Computed values

Q: What does HSE06 give for Cr on Hf's site in monoclinic HfO2 (space group P21/c) (charge -1, spin 3/2, about C1 symmetry, nucleus: Hf with 7 O at 2.04 to 2.24 Å, 3.09 Å from the atom with the most spin) (remark: hardly checked against measurements for such a metal; the isotropic part lacks core polarization)?
A: The Hf-177 isotropic HFCC is 6.33 MHz and the axial hyperfine constant b of hafnium-177 with A∥ = a + 2b is 0.26 MHz.

Q: What does r2SCAN on HSE06 geometries give for a silicon vacancy in hafnon (hafnium(IV) silicate) (charge -2, spin 1, about C2 symmetry, nucleus: Hf with 8 O at 2.05 to 2.27 Å, 2.05 Å from the atom with the most spin, mean of 2 alike) (remark: this charge is never the stable one; the isotropic part lacks core polarization)?
A: The Hf-177 isotropic HFCC is -3.94 MHz and the axial hyperfine constant b of hafnium-177 with A∥ = a + 2b is 1.34 MHz.

Q: What does HSE06 give for an aluminum substitutional on hafnium in hafnium zirconate (HfZrO4) (space group Pc, monoclinic) (polar orthorhombic phase, Hf and Zr in alternate (001) planes, charge 0, spin 1/2, about C1 symmetry, nucleus: Hf with 7 O at 2.01 to 2.44 Å, 2.44 Å from the atom with the most spin) (remark: a lower, rearranged state exists; the isotropic part lacks core polarization)?
A: The Hf-177 isotropic HFCC is -10.2 MHz and the axial hyperfine constant b of hafnium-177 with A∥ = a + 2b is -0.29 MHz.